revM11 run on cooperite (PtS), +0.75% shear strain between [001] and [100] finished: calculated lowest direct bandgap = 7.082 eV [measured: unstrained PtS (tetragonal, B17, P42/mmc): optical gap = 0.8 eV (polycrystal)]